When monoclinic W2O5 (C2/c, #15) is calculated with r²SCAN, the magnetic moment is 0.00 μB/atom.

When trigonal SrZnSbH (P3m1, #156) is calculated with HSE, the V/N is 21.5 A^3/atom.

We ran r²SCAN+U on Mn2CrO6 (P-1) and found that its formation energy from the elements is -1.90 eV/atom.

When monoclinic ordered Rb1.5Li0.5PbO3 (C2/m, #12) is calculated with r²SCAN+rVV10, the magnetic moment is 0.00 μB/atom.

In the lab, ScAlO3 (perovskite, Pnma) shows a density of 4.28 g/cm³. When monoclinic ScAlO3 (C2/c, #15) is calculated with GGA-PBE, the ρ is 3.47 g/cm^3, the energy relative to the most stable decomposition products is 20 meV/atom and the cohesive energy (E_coh) is 6.63 eV/atom.

We ran r²SCAN on tetragonal LiBaMg (P4_122, #91) and found that its ρ is 2.67 g/cm^3, its cohesive energy (E_coh) is 1.80 eV/atom and its density of states at the Fermi level is 1.10 per eV per atom.

When monoclinic RuO(SO4) (C2/c, #15) is calculated with r²SCAN, the maximum magnetic moment on an individual atom is 0.61 μ_B, the Js is 0.00 T and the energy gain of the FM state over the most stable alternative spin configuration is -78 meV per magnetic atom.

We ran r²SCAN+rVV10 on tetragonal Na4IrO4 (I4/m, #87) and found that its magnetic moment is 0.00 μB/atom.

We ran r²SCAN+U on rhombohedral Co2F3 (R-3c, #167) and found that its magnetic moment is 0.00 μB/atom.

We ran HSEsol on orthorhombic Rb2CuCl3 (Pnma, #62) and found that its magnetic moment is 0.00 μB/atom.

When rhombohedral Ta5W4Sn (R-3m, #166) is calculated with r²SCAN, the shear modulus is 83 GPa and the Young modulus is 223 GPa.

When hexagonal Fe3Co2Ni9P7 (P-6, #174) is calculated with GGA-PBEsol, the V/N is 10.8 A^3/atom.

We ran r²SCAN+U on Cs2NiReO6 (P-1) and found that its V/N is 21.0 A^3/atom.

We ran r²SCAN on monoclinic Sr2Ca3Lu4O11 (C2/m, #12) and found that its magnetic moment is 0.00 μB/atom.

We ran r²SCAN on cubic Cs2AgTcBr6 (Fm-3m, #225) and found that its ρ is 4.84 g/cm^3, its energy relative to the most stable decomposition products is 74 meV/atom, its cohesive energy (E_coh) is 3.01 eV/atom and its density of states at the Fermi level is 0.15 per eV per atom.

When Li3Ru5Si2 (R-3m) is calculated with r²SCAN, the maximum magnetic moment on an individual atom is 1.04 μ_B, the Js is 0.00 T, the magnitude of the spin polarization at the Fermi level is 0.0 % and the energy gain of the FM state over the most stable alternative spin configuration is -4 meV per magnetic atom.